First-principles data

With BEEF-vdW, we obtain for In4Bi2SeS [F222] (remark: doubtful: it includes the strain energy of another functional's geometry) an energy of mixing from In2BiSe and In2BiS in the I41/amd structure of 1.507 meV/atom.